First-principles data

## tetragonal As2Cu2Mg3Te (P4/mmm), neutral interstitial Cu (Cu_i), pure-element reservoirs, 32-atom supercell
PBEsol results
E_form: 0.36 eV

## monoclinic Al5GaP6 (Pm)
PBEsol results
theoretical max. energy gap near EF: 1.447 eV
theoretical gap between the highest occupied and lowest unoccupied levels: 1.447 eV

## triclinic CrMo2O12W (P1)
PBE+U results
remark: doubtful
electron band mass: 0.84 mₑ

## monoclinic ordered AlP0.375As0.625 (Cm), neutral As-on-Al antisite (As_Al) (site 1 of 8), pure-element reservoirs, 32-atom supercell
PBE results
E_form: 2.30 eV